With r²SCAN, we obtain for monoclinic CCl₈Sc₅ (C2/m) an elastic constant (C44) of 26.4 GPa, an elastic constant (C55) of 34.3 GPa, an elastic constant (C66) of 24.3 GPa, an elastic constant (C15) of -0.5 GPa, an elastic constant (C25) of -1.5 GPa and an elastic constant (C35) of -8.1 GPa.
Calculations on orthorhombic VW (Imma) with r²SCAN yield an elastic constant (C44) of 109 GPa, an elastic constant (C55) of 54.0 GPa and an elastic constant (C66) of 60.7 GPa.
With r²SCAN, we obtain for Y2RhIrAl4 (Amm2) an elastic constant (C11) of 148 GPa, an elastic constant (C12) of 97.8 GPa, an elastic constant (C13) of 59.5 GPa, an elastic constant (C22) of 188 GPa, an elastic constant (C23) of 70.9 GPa and an elastic constant (C33) of 122 GPa.
Calculations on orthorhombic CGaV₃ (Cmcm) with r²SCAN yield an elastic constant (C11) of 296 GPa, an elastic constant (C12) of 152 GPa, an elastic constant (C13) of 165 GPa, an elastic constant (C22) of 249 GPa, an elastic constant (C23) of 117 GPa and an elastic constant (C33) of 373 GPa.
With r²SCAN, we obtain for trigonal CNP₂V₄ (P-3m1) an elastic constant (C11) of 374 GPa, an elastic constant (C12) of 126 GPa, an elastic constant (C13) of 189 GPa, an elastic constant (C33) of 389 GPa, an elastic constant (C44) of 198 GPa and an elastic constant (C14) of -0.6 GPa.
Calculations on rhombohedral InSeY₂ (R-3m) with r²SCAN+rVV10 yield an elastic constant (C11) of 110 GPa, an elastic constant (C12) of 31.6 GPa, an elastic constant (C13) of 60.5 GPa, an elastic constant (C33) of 103 GPa, an elastic constant (C44) of 61.9 GPa and an elastic constant (C14) of 31.0 GPa.
Calculations on orthorhombic AsS₃Sb (Pnma) with r²SCAN+rVV10 (remark: elastically unstable) yield an elastic constant (C44) of -3.7 GPa, an elastic constant (C55) of 8.4 GPa and an elastic constant (C66) of 23.4 GPa.
Calculations on monoclinic AuBr₄Rb (P2₁/c) with r²SCAN+rVV10 yield an elastic constant (C44) of 11.1 GPa, an elastic constant (C55) of 5.7 GPa, an elastic constant (C66) of 7.2 GPa, an elastic constant (C15) of 1.4 GPa, an elastic constant (C25) of -1.2 GPa and an elastic constant (C35) of -0.8 GPa.
Calculations on triclinic O₂V (P-1) with r²SCAN+U yield an elastic constant (C45) of 17.2 GPa, an elastic constant (C46) of -6.9 GPa and an elastic constant (C56) of 4.1 GPa.
With r²SCAN, we obtain for tetragonal Al₂Rh₄ScTi (P4/mmm) an elastic constant (C11) of 308 GPa, an elastic constant (C12) of 110 GPa, an elastic constant (C13) of 171 GPa, an elastic constant (C33) of 242 GPa, an elastic constant (C44) of 100 GPa and an elastic constant (C66) of 45.2 GPa.
With r²SCAN+rVV10, we obtain for cubic ErSb (Pm-3m) (remark: elastically unstable) an elastic constant (C11) of 91.5 GPa, an elastic constant (C12) of 64.6 GPa and an elastic constant (C44) of -38.7 GPa.
With r²SCAN+U, we obtain for monoclinic CaFeO₁₂P₄ (C2/c) an elastic constant (C46) of -9.7 GPa.